Cu2Ga (P21/m), no spin by DFT-r2SCAN => formation energy -0.09 eV/atom
CoNi₂O₃ (P6₃/mmc, no. 194) by r²SCAN+U => calculated least direct gap 3.17 eV
CoBa₂N (I4/mcm, no. 140) by DFT-PBEsol => net magnetic moment 0.00 μB/atom
C11b WSi₂ by DFT-r2SCAN => density 9.90 g/cm³, cohesive energy 6.08 eV/atom, states at Fermi level 0.064 per eV per atom; vs measured: density = 9.87 g/cm³ (tetragonal, theoretical density)